Compound & Space group & Case & experiment & Method & Result \\
\hline
PtGeO$_{2}$ & #99 & - & - & PBE0@PBE & calculated VBM–CBM gap 2.49 eV \\
wurtzite indium nitride & #186 & - & - & PBE & frequency of the lowest Γ-point optical mode (negative values denote imaginary frequencies) 83.51 cm-1 \\
cubic gallium nitride & - & -1.2% biaxial strain in the (001) plane & unstrained GaN (zincblende, F-43m): band gap = 3.3 eV (extrapolated to 0 K) & HSE06@PBE & calculated minimum vertical band gap 3.072 eV \\
antifluorite lithium selenide & - & - & - & PBEsol & calculated minimum vertical band gap 3.237 eV \\
Hf$_{2}$Au intermetallic & #139 & -0.75% biaxial strain in the (001) plane & - & PET-MAD-S 1.6 (machine-learned potential) & strain energy 0.565 meV per atom; mean in-plane stress σ$_{∥}$ (positive = tensile) -0.624 GPa \\
AlB$_{5}$N$_{6}$ & #156 & +2% uniaxial strain along [1-100] & - & PET-OMat-S+D3(BJ) (machine-learned potential) & strain energy 5.666 meV per atom; uniaxial stress (+ tensile, − compressive) 13.52 GPa \\
ordered W$_{0.5}$Mo$_{0.5}$STe & #8 & +1.5% biaxial strain in the (100) plane, other dimensions held & - & r2SCAN & m$_{e}$* 0.56 m_0 \\
GaAl$_{2}$Sb$_{3}$ (gallium aluminum antimonide) & #156 & - & - & PBE & frequency of the lowest Γ-point optical mode (negative values denote imaginary frequencies) 42.63 cm-1 \\